Within HSE06 ΔSCF, an O atom (bonded to 4 Hf at 2.11 to 2.66 Å; 2.2 Å from the defect's centre; 1.7 Å into the amorphous HfO2 from the SiO2/HfO2 interface nearest the channel's upper face) at an O vacancy (charge +2; 3.5 Å into the amorphous HfO2 from the SiO2/HfO2 interface nearest the channel's upper face) in a stack of HfO₂ on SiO₂/Si(110) (remark: atoms' shifts narrowly missed their lab check; one small model of the interface; includes a wider rearrangement of the stack; atoms move off their sites; the defect has rebonded away from its first site) is found to have a XPS binding-energy shift of O 1s from the same atom's defect-free value of 0.37 eV.
Within r2SCAN ΔSCF on r2SCAN+rVV10 geometries, an O atom (in C6H15O6Si; bonded to C and Si; accepting an H bond from O; one of 3 alike) of the adsorbed product of the step O-Si(OEt)3* + O3 → O-Si(OEt)2(OCHMe-OOOH)* (earlier: Si(OEt)4 binds at O-H and loses OEt as EtOH) on α-cristobalite SiO₂(101) with 4.9 Q³ silanols/nm² (coverage 0.61 per nm²) (remark: not checked against measurements; the product may have lower forms) is found to have an O 1s BE shift from O bonded to C and Si in TEOS vapor of 0.84 eV, an initial-state part of the O 1s shift (relative to O bonded to C and Si in gaseous Si(OEt)4) of 1.53 eV and a final-state (screening) part of the O 1s shift (relative to O bonded to C and Si in gaseous Si(OEt)4) of -0.69 eV.